r2SCAN predicts that monoclinic As2 Fe1 V1 (space group P2_1/m) has a ρ of 6.99 g/cm3, a ΔE vs. competing phases of 35 meV per atom, a cohesive energy E_c of 4.12 eV atom⁻¹ and a DOS(E_F) of 0.49 per eV per atom.
When NaSbO3 (R-3) is measured, the density is 4.8 g/cm³ (powder, commercial grade, about 95% pure). r2SCAN gives orthorhombic perovskite sodium antimonate a ρ of 5.67 g/cm3, a ΔE vs. competing phases of 49 meV per atom and a cohesive energy E_c of 4.17 eV atom⁻¹.
r2SCAN+rVV10 predicts that rhombohedral ordered MgTe0.25Se0.75 (space group R3m) has a ρ of 3.45 g/cm3, a ΔE vs. competing phases of 37 meV per atom and a cohesive energy E_c of 3.56 eV atom⁻¹.
r2SCAN gives trigonal Ba1 Ca2 Mg1 O8 Si2 (space group P-3) a ρ of 4.09 g/cm3, a ΔE vs. competing phases of -8 meV per atom and a cohesive energy E_c of 6.11 eV atom⁻¹.
r2SCAN+rVV10 gives LaRhSe3 (space group Pnma) a ρ of 7.23 g/cm3, a ΔE vs. competing phases of -3 meV per atom and a cohesive energy E_c of 5.07 eV atom⁻¹.
r2SCAN gives triclinic K4 O21 Te2 U5 (space group P-1) a ρ of 5.87 g/cm3, a ΔE vs. competing phases of -3 meV per atom and a cohesive energy E_c of 5.71 eV atom⁻¹.
r2SCAN+U predicts that trigonal Ag2 Cr1 O2 (space group P-3m1) has a ρ of 7.61 g/cm3, a ΔE vs. competing phases of 21 meV per atom and a DOS(E_F) of 0.31 per eV per atom.
r2SCAN gives cubic In3 Nb13 (space group Fm-3) a ρ of 8.67 g/cm3, a ΔE vs. competing phases of -9 meV per atom, a cohesive energy E_c of 5.75 eV atom⁻¹ and a DOS(E_F) of 1.05 per eV per atom.